We ran r2SCAN+D3(BJ) on MoReS4 (molybdenum rhenium sulfide) [Pm, #6] and found that its lattice constant a is 6.392 Å, its lattice constant b is 3.099 Å and its lattice constant c is 11.26 Å.
We ran DFT (PBEsol) on Pb1 S1 Sn1 Te1 [Cm, #8] and found that its lowest optical phonon at the zone centre (negative if imaginary) is 23.90 cm⁻¹.
When PtPdAuBi [F-43m] is calculated with DFT (r2SCAN), the lattice constant a is 6.652 Å.
When a neutral Sb-on-Sc antisite (10-fold site) in Sc2Ni2BiSb (scandium nickel bismuth antimonide) [R3m, #160] (supercell size: 24 atoms) is calculated with DFT (r2SCAN), the mean outward shift of the defect site's first shell of neighbours is 0.036 Å and the largest shift of a host atom is 0.065 Å.
When a thin (001)-oriented layer of Pb2RuBiO6 (lead ruthenium bismuth oxide) (thickness ≈ 8 Å, indices referred to the ordered cell, Sr substituted for the outermost Pb) is calculated with HISS, the electron affinity is 1.99 eV.
We ran DFT (r2SCAN) on Li incorporated on the Ge sublattice (site 2 of 3) in Ge1 Se2 Sn1 [P3m1, #156] (1 out of 9) and found that its substitution energy is -2.00 eV.
We ran DFT (r2SCAN) on P incorporated on the Se sublattice (3-fold site) in LaCuSe2 (lanthanum copper selenide) [P21/c, #14] (1 out of 16) and found that its lattice constant a is 6.848 Å, its lattice constant b is 7.592 Å, its lattice constant c is 7.226 Å, its mean distance from the doped site to its 3 nearest neighbours is 2.301 Å and its change in volume per atom is -0.403 %.
When In incorporated on the Si sublattice (site 2 of 4) in HfTi4Mo3Si8 (hafnium titanium molybdenum silicide) [Pmm2, #25] (1 out of 16) is calculated with hybrid DFT (HSE06) (remark: doubtful: it includes the strain energy of another functional's geometry), the substitution energy is 1.22 eV.
We ran hybrid DFT (HSE06) on a two-dimensional crystal of Cl4 Mo1 O1 Tl1 [C2, #5] (2-layer slab) and found that its electron affinity is 5.22 eV.
When GaTaO4 [Pna21] is calculated with hybrid DFT (HSE06), the calculated smallest direct gap is 4.930 eV.
When the Ir-Rh-Pt compound IrRh2Pt [R-3m, #166] is calculated with DFT (LDA), the density of states within about 0.2 eV of the Fermi level is 1.314 states/eV per atom and the mean Fermi velocity is 4.553 10⁵ m/s.
When Cl1 H1 O1 Th1 [R-3m, #166] is calculated with MACE-MPA-0+D3(BJ) (machine-learned potential) (remark: without LO-TO splitting), the highest zone-center phonon frequency is 1226 cm-1.